At the DFT-r2SCAN level, In2O3 (C2/m) (+1.5% biaxial strain in the (001) plane) shows a harmonic average of the effective mass of holes over crystal directions of 1.814 m_e, a strain energy Es of 3.080 meV atom⁻¹ and an average in-plane stress (tensile positive) of 1.999 GPa.
According to DFT-r2SCAN, Tl5CuO2Te (P4/mmm) has a formation energy per atom of -0.41 eV/atom.